{"compound": "InAu₄Sb₃", "space_group": "Cmmm, #65", "system": "biaxially strained by +1.5% in the (010) plane", "method": "GGA-PBEsol", "density of electronic states g(E) within roughly 0.2 eV on either side of the Fermi level [states/eV per atom]": 0.445, "E_strained − E_unstrained [meV per atom]": 6.091, "mean in-plane stress (negative in compression) [GPa]": 2.751}
{"compound": "rutile VO2", "space_group": "P42/mnm", "system": "+1.5% uniaxial strain along [110]", "method": "GGA-PBEsol", "magnetic moment [Bohr magnetons per atom]": 0.33}